{"formula": "gaseous Cr(CO)4(NCMe)", "case": "name: (acetonitrile)tetracarbonylchromium", "xc": "G0W0@ωB97X-D3(BJ)//ωB97X-D3(BJ)", "remark": "not checked against measurements", "ionization energy of occupied level 7, counted from the highest, degenerate levels grouped [eV]": 13.9, "ionization energy of occupied level 8, counted from the highest, degenerate levels grouped [eV]": 14.3, "ionization energy of occupied level 9, counted from the highest, degenerate levels grouped [eV]": 14.7, "ionization energy of occupied level 10, counted from the highest, degenerate levels grouped [eV]": 15.2, "ionization energy of occupied level 11, counted from the highest, degenerate levels grouped [eV]": 16.2, "ionization energy of occupied level 12, counted from the highest, degenerate levels grouped [eV]": 17.0}
{"formula": "monoclinic zirconia", "case": "fluorine-strontium pair (F_{O}–Sr_{Zr}), charge 0, spin 1/2, on the O site with 3 Zr at a mean 2.09 Å, about C1 symmetry, nucleus: Sr with 1 F at 2.30 Å and 6 O at 2.32 to 2.48 Å, part of the defect, 2.38 Å from the atom with the most spin", "xc": "DD-PBE0 on HSE06 geometries", "remark": "this charge is never the stable one", "⁸⁷Sr quadrupolar coupling constant CQ [MHz]": -65.7, "spin density integrated over the atom's Voronoi cell [electrons]": 0.017}
{"formula": "amorphous InGaZnO_x (In/Ga/Zn molar ratio 3/1/1)", "case": "O atom (bonded to 2 In and 1 Zn; 2.44 Å from the defect) at interstitial H (charge -1; as a hydroxyl; nearest metals In at 2.4 Å, In at 2.7 Å, In at 2.7 Å, In at 3.0 Å and Ga at 3.2 Å)", "xc": "r²SCAN", "remark": "such values missed their lab check; a learned potential made the glass; the structure isn't a minimum in HSE06; it may ionize in a larger cell; metals trap two of the electrons, and in HSE06 such forms are almost never as stable as charge +1; the sign means little, as η is near 1", "C_Q (e²qQ/h) of ¹⁷O [MHz]": -5.07, "asymmetry parameter of the nuclear quadrupole interaction": 0.92}
{"formula": "amorphous InGaZnO_x (In/Ga/Zn molar ratio 1/3/2)", "case": "O atom (bonded to 2 In and 1 Ga; 3.02 Å from the defect) at an O vacancy (charge +2; the missing O was bonded to 1 In and 2 Ga; nearest metals In at 2.2 Å, Ga at 2.4 Å, Ga at 2.8 Å, Ga at 2.9 Å and Zn at 3.0 Å)", "xc": "r²SCAN", "remark": "such values missed their lab check; a learned potential made the glass", "C_Q (e²qQ/h) of ¹⁷O [MHz]": 4.57, "asymmetry parameter of the nuclear quadrupole interaction": 0.69}
{"formula": "Pca2₁ Hf0.5Zr0.5O2 with 3.12% Ga on cation sites and 1.56% F on anion sites", "case": "fully relaxed, one Zr16Hf15GaO63F special quasirandom structure (SQS), single-domain, x_1 along the long axis and x_3 along P, with P referenced to fluorite", "xc": "HSE06", "remark": "not checked against measurements", "elastic stiffness coefficient c44 (Voigt notation) [GPa]": 88, "elastic stiffness coefficient c55 (Voigt notation) [GPa]": 79, "elastic stiffness coefficient c66 (Voigt notation) [GPa]": 121}
{"formula": "single S_Si substitution 0.3 Å below the Si-terminated (021) surface of C49-TiSi2", "case": "a < c < b setting, S displaced off-site", "xc": "rev-vdW-DF2", "remark": "this method missed its lab check on pure metals; the real surface would probably be partly covered by its own adatoms", "energy to replace one silicon atom with sulfur, using gaseous H2S minus H2 as the source and solid silicon as the sink [eV]": -1.60, "energy of segregation from the corresponding site 5.1 Å deep to this site (negative if favorable) [eV]": -1.91}
{"formula": "(111) surface of germanium with every outermost atom terminated by a single hydrogen atom", "case": "etch step (*Ge)SiH2Cl + HCl(g) → *GeH + SiH2Cl2(g) (HCl breaking the last Si-Ge back bond), in-plane cell area of 1.25 nm²", "xc": "HSE06-D3(BJ)//r²SCAN+rVV10 with a CCSD(T) cluster correction", "remark": "r2SCAN+rVV10 missed its lab check on barriers", "E_act (adsorbed reactants → TS) [eV]": 1.74, "relative TS energy (separated reactants = 0) [eV]": 1.53, "reverse barrier height measured from the adsorbed product state [eV]": 2.23}
{"formula": "reaction Al(N(CH3)2)(Cp)* → Al(Cp)* + N(CH3)2* on Al/Cu-terminated η2-CuAl(001) (axes b < c < a)", "xc": "rev-vdW-DF2", "remark": "this method missed its lab check; no saddle was found on the path", "energy of the highest point on the proposed path relative to the adsorbed reactant [eV]": 0.78}